{"formula": "CeRu2CP", "sg": "Cmcm", "xc": "GGA-PBEsol", "DOS near E_F (about ±0.2 eV) [states/eV per atom]": 1.216}
{"formula": "ZrPtAl", "sg": "P-62m", "case": "[1-100] axis strained uniaxially by -2%", "xc": "HSE06", "remark": "doubtful: the average over energy may be far from the value at the Fermi level itself, and can even change the other way", "DOS near E_F (about ±0.2 eV) [states/eV per atom]": 0.534}
{"formula": "FeCuSe3", "sg": "R-3", "xc": "rev-vdW-DF2", "DOS near E_F (about ±0.2 eV) [states/eV per atom]": 0.899, "maximum local spin moment [μB]": 0.803}
{"formula": "Ni2Cu3", "sg": "Immm", "xc": "r²SCAN", "DOS near E_F (about ±0.2 eV) [states/eV per atom]": 0.875, "spin polarization near the Fermi level [%]": -59.66, "isotropic shear modulus μ (Hill approximation) [GPa]": 70.17, "E_VRH [GPa]": 186.7, "maximum local spin moment [μB]": 0.539, "VRH Poisson's ratio": 0.330}